DFT results

[PBEsol] silicon (001) (clean, 2x1 reconstruction), band of the rock of CH3 bonded to Si (mixed with the wag of SiH2 bonded to C and Ge; the lower in wavenumber of 2 such; one mode per cell) at the reacting site after the step SiH3CH3(g) → SiH2CH3* + H* (at neighbouring atoms of two dimers in one row (bare Si and bare Ge)), 2.4 nm² cell (remark: not checked against measurements; the product may have lower forms): IR band intensity per simulation cell (electric field along the surface normal) = 89 km/mol
[PBEsol] α-cristobalite SiO2(101) with 4.9 NH2 per nm², band of the torsion of CH3 bonded to N (one mode per cell) at the reacting site after the step N-H* + Hf(NEtMe)4 → N-Hf(NEtMe)3* + HNEtMe, 1.6 nm² cell (remark: not checked against measurements; one of several forms of this termination; the product may have lower forms; rough, from few k-points): IR band intensity per simulation cell (sum over both field directions parallel to the surface) = 12 km/mol